Simulation summary

HfSnPt$_{2}$Se$_{8}$ (P2/m, monoclinic), chromium-for-platinum substitution (Cr$_\text{Pt}$) (site 2 of 2), 1 in every 4 substituted by rVV10 → energy of substitution -0.35 eV
In3Al2P3Sb2 (Cm), (010) surface, 6.3 Å film by HSEsol (remark: doubtful: it includes the strain energy of another functional's geometry) → E$_{surf}$ 0.71 J/m²
Sc$_{4}$CuTe (P2$_{1}$/m, monoclinic), phosphorus-for-tellurium substitution (P$_\text{Te}$), 12.5% P-doped by GGA-PBEsol → density of states within about 0.4 eV of the Fermi energy 1.108 states/eV per atom
fergusonite LuNbO$_{4}$, calcium-for-lutetium substitution (Ca$_\text{Lu}$), 1 in every 4 substituted by WC (remark: doubtful: the moment doesn't fit the electron count, so bands are partly filled on this k-mesh) → cell spin magnetic moment 0.791 μ_B, highest spin moment of any atom 0.057 μ_B
ClH$_{2}$NdO$_{2}$ (P2$_{1}$/m) by GGA-PBEsol → highest spin moment of any atom 2.825 μ_B
MnAt2 (C2/m) by rVV10 → highest spin moment of any atom 4.484 μ_B
BaV2CoO8 (P-3) by GGA-PBEsol (remark: doubtful) → min. optical phonon freq. at Γ (imag. as negative) 75.72 cm^-1
wurtzstannite Cu$_{2}$ZnSnS$_{4}$, oxygen-for-sulfur substitution (O$_\text{S}$) (site 3 of 3), 1 in every 16 substituted by r²SCAN (remark: doubtful: the cells may differ in a second way, such as a distortion that only some of them made, so their differences needn't come from the stated change) → average distance from the dopant site to its 4 nearest neighbors 2.293 Å